DFT results

Calculations on an ordered alloy with Ge on 1 of 8 In sites in InP (F-43m) (neutral In7GeP8 cell of symmetry F-43m, in tension along [111], other stresses relaxed) with RPBE yield a true stress at 1% tensile strain of 0.80 GPa, a true stress at 2.5% tensile strain of 1.90 GPa, a true stress at 5% tensile strain of 3.75 GPa, a true stress at 7.5% tensile strain of 5.48 GPa, a true stress at 10% tensile strain of 6.96 GPa and a true stress at 12.5% tensile strain of 8.04 GPa.
With r²SCAN+rVV10, we obtain for the band of the bend of OH bonded to Si (mixed with the motion of the slab's own bonds; Si-O stretch of OH bonded to Si; one mode per cell) at the reacting site before the step O-H* + SiMe3(OEt) → O-SiMe3* + EtOH on amorphous SiO2 with 4.1 OH per nm² (1.5 nm² cell) (remark: one small patch, and a learned potential made the glass; less sure, as it couples to atoms that were held) a band composition (share of the assigned motion) of 65 %.
With r²SCAN on HSE06 geometries, we obtain for a Ti–F defect pair (Ti_Mg–F_O) in rock-salt magnesia (charge +1, spin 1, about C4v symmetry, nucleus: O with 6 Mg at 2.09 to 2.10 Å, 4.69 Å from the atom with the most spin, mean of 4 alike) (remark: in a test radical the isotropic part was over 25% off the all-electron value) a ¹⁷O hyperfine coupling (Axx + Ayy + Azz)/3 of -0.52 MHz and an electron–nuclear dipolar coupling constant T for ¹⁷O (A∥ = A_iso + 2T) of -0.14 MHz.
Calculations on a Ti-on-Y substitution (Ti_Y) in cubic yttrium(III) oxide (Ia-3, cubic) (charge 0, spin 1/2, on the Y site with 6 O at a mean 2.28 Å, about S6 symmetry, nucleus: O with 1 Ti at 2.15 Å and 3 Y at 2.28 to 2.32 Å, 2.15 Å from the atom with the most spin, mean of 6 alike) with PBEsol on HSE06 geometries yield a ¹⁷O hyperfine coupling (Axx + Ayy + Azz)/3 of 1.35 MHz, an electron–nuclear dipolar coupling constant T for ¹⁷O (A∥ = A_iso + 2T) of -2.15 MHz, a quadrupolar coupling constant χ of oxygen-17 of -1.44 MHz and a spin density integrated over the atom's Voronoi cell of 0.016 electrons.
Calculations on an H atom (neighbours In at 1.81 Å (which has 5 O), In at 2.23 Å (5 O); nearest O at 2.49 and 2.60 Å) at an O vacancy with one H 2.1 Å away (charge -1; as H on metal; the missing O was bonded to 1 In and 2 Ga; the metals nearest to the vacant site are Ga at 1.6 Å, Ga at 1.6 Å, In at 2.3 Å, Ga at 3.5 Å and Ga at 3.8 Å) in amorphous In-Ga-Zn oxide (In:Ga:Zn = 2:3:1) with LAK on r²SCAN geometries (remark: such values missed their lab check, which had only other elements; a learned potential made the glass; metals trap two of the electrons, and in HSE06 such forms are almost never as stable as charge +1) yield a ²H C_Q of 0.043 MHz and an asymmetry parameter η of the electric field gradient tensor of 0.41.
With HSE06 ΔSCF, we obtain for a Si atom (bonded to 2 O at 1.64 to 1.66 Å, 1 Si at 2.31 Å and 1 Ge at 2.33 Å; bonded to the added O; 0.8 Å into the Si0.5Ge0.5 from the Si0.5Ge0.5/SiO2 interface at the channel's upper face) at a Si dangling bond (backed by one Ge, one O and one Si) with added OH (charge 0; 0.2 Å into the amorphous SiO2 from the Si0.5Ge0.5/SiO2 interface at the channel's upper face) in a stack of HfO2/SiO2 on Si0.5Ge0.5(001) strained to Si (remark: atoms' shifts narrowly missed their lab check; one small model of the interface; the alloy is an ordered stand-in; the frozen core made Si's shifts 12% too large in test molecules) a Si 2p binding energy minus its average over interior sites of the Si0.5Ge0.5 without the defect of 1.44 eV.
With collision-limit rate theory on PBE0-D3(BJ)//ωB97X-D3(BJ), we obtain for the gas-phase protolysis SiH2I2 + HN(CH3)2 → SiH2IN(CH3)2 + HI (remark: the same calculation in ωB97M-V missed its lab check on rates; no saddle was found, and the real rate may be far lower) a log10 rate constant (upper bound, cm3 molecule-1 s-1, 100 °C, high-P limit) of -12.1, a log10 rate constant (upper bound, cm3 molecule-1 s-1, 200 °C, high-P limit) of -11.8, a log10 rate constant (upper bound, cm3 molecule-1 s-1, 300 °C, high-P limit) of -11.6 and a log10 rate constant (upper bound, cm3 molecule-1 s-1, 400 °C, high-P limit) of -11.4.
With LAK on r²SCAN geometries, we obtain for an O atom (bonded to 2 Ga and 1 Zn; 3.50 Å from the defect) at an O vacancy holding one H (charge +1; as H on metal; the missing O was bonded to 2 Ga and 2 Zn; nearest metals Ga at 1.7 Å, Ga at 2.2 Å, Zn at 2.5 Å, Zn at 2.5 Å and Zn at 2.9 Å) in amorphous oxide of Ga and Zn in the atomic ratio 2:1 (remark: such values missed their lab check; a learned potential made the glass) a C_Q(¹⁷O) of 3.96 MHz.